Simulation summary

L12 CoPt3, neutral V_Pt center | r2SCAN+rVV10 | vacancy-induced change in total magnetic moment: -0.69 μ_B
Rb2EuF5 (Pnma, No. 62) | r2SCAN meta-GGA | bulk modulus: 38 GPa
Cu2ZnSiTeSe3 (Cm), (010) surface | r2SCAN meta-GGA | surface energy σ: 0.5 J/m^2
CaCo2Si3 (Cmcm), (111) surface, no spin | r2SCAN meta-GGA | work function: 3.5 eV
Ba2MgSi2O7 (barium magnesium disilicate) (P-421m, No. 113) | HSE06 hybrid DFT | E_form: -3.1 eV per atom
ThMn3Al2 (Cmmm, No. 65) | r2SCAN meta-GGA | V/N: 18 Å³/atom
ordered Mg0.25Zn0.75Te (P-43m, No. 215) | r2SCAN meta-GGA | G: 21 GPa | modulus of elasticity in tension: 54 GPa
LiAg3Au3(0001) surface (P63/m, No. 176) | the study of adsorption in HSE06 (starting from r2SCAN's structures) | energy of adsorption of COOH from the Heyd–Scuseria–Ernzerhof (HSE06) functional: -0.44 eV | HSE06-calculated ΔΔE_ads(COOH − HCOO): 0.651 eV | energy of adsorption of HCOO from the Heyd–Scuseria–Ernzerhof (HSE06) functional: -1.09 eV